Computed values

Compound	Symmetry	Case	Functional	Outward displacement from the bulk site (normal to the vicinal surface) [Å]	Mean change in its bond lengths from the bulk [%]	Centre of its occupied d states (relative to the Fermi level) [eV]
rhodium metal	Fm-3m, No. 225	[1-12]-oriented step edge on the (110) face, mean for Rh atoms coordinated by 11 atoms within 3.20 Å, non-reconstructed (11 9 -1) vicinal with single-height steps separating terraces of width 10.9 Å	PBEsol	0.03	-0.5	-3.00